{"compound": "amorphous MoO3 with an OH density of 4.1 nm⁻², as a model of native Mo oxide", "system": "reaction O-H* + RuO4 → O* and (RuO4·H)*, 1.46 nm² cell, gas at 10 Pa", "method": "transition-state theory on r2SCAN+rVV10", "remark": "this method missed its lab check on sticking probabilities; a lower path may exist; one patch of a glass that a learned potential made; the product can fall back, so it assumes a further step that takes 1 s; with estimated vibrations", "log10(r_net / s⁻¹) per site at 150 °C, competing reactions neglected": -18.0, "log10(r_net / s⁻¹) per site at 250 °C, competing reactions neglected": -16.8, "log10(r_net / s⁻¹) per site at 350 °C, competing reactions neglected": -16.0, "log10(r_net / s⁻¹) per site at 450 °C, competing reactions neglected": -15.3}